| Compound | Space group | Theory | Surface energy [J/m2] |
|---|---|---|---|
| Ti₂CrRh(1 1 0) surface | P4/mmm | DFT (r2SCAN) | 2.25 |
| KPt₃Ga₂(202̄1) surface | P6/mmm | DFT (r2SCAN) | 1.05 |